DFT results

crystal & space group & system & measured & method & average lattice thermal conductivity at 300 K (r2SCAN) [W/mK] & lattice thermal conductivity along the least conductive direction at 300 K (BTE, r2SCAN) [W/mK] & r2SCAN Boltzmann-transport lattice thermal conductivity anisotropy (highest/lowest direction) at 300 K & mean relative phonon linewidth at 300 K (BTE, r2SCAN) [%] & fraction of the phonon thermal conductivity carried by interband tunneling at 300 K (r2SCAN BTE) [%] \\
\hline
Cs$_{2}$Hg$_{2}$ZnSnSb$_{4}$ & #21 & temperature: 300 & - & Boltzmann equation in r2SCAN & 0.26 & 0.13 & 2.71 & 5.76 & 30.18 \\
BePd$_{2}$S$_{3}$ & #119 & temperature: 300 & - & Boltzmann equation in r2SCAN & 40.0 & 20.26 & 2.46 & 0.34 & 0.15 \\
BP & R3m & temperature: 300 & BP (zincblende, F-43m): thermal conductivity 4.6 W/(cm K) & Boltzmann equation in r2SCAN & 380.8 & 318.89 & 1.29 & 0.15 & 0.04 \\
Cu$_{2}$BeGeS$_{4}$ & #82 & temperature: 300 & - & Boltzmann equation in r2SCAN & 8.3 & 8.31 & 1.00 & 1.74 & 1.32 \\
Be$_{7}$SiN$_{6}$ & #25 & temperature: 300 & - & Boltzmann equation in r2SCAN & 37.3 & 25.98 & 2.00 & 0.85 & 1.56 \\
RhIr$_{3}$S$_{6}$ & #146 & temperature: 300 & - & Boltzmann equation in r2SCAN & 24.7 & 24.13 & 1.08 & 0.34 & 0.32 \\
SnGeSi$_{2}$ & #122 & temperature: 300 & - & Boltzmann equation in r2SCAN & 55.0 & 50.64 & 1.13 & 0.19 & 0.33 \\
MgNi$_{3}$O$_{6}$ & #65 & temperature: 300 & - & Boltzmann equation in r2SCAN & 33.9 & 25.86 & 1.58 & 0.85 & 1.04 \\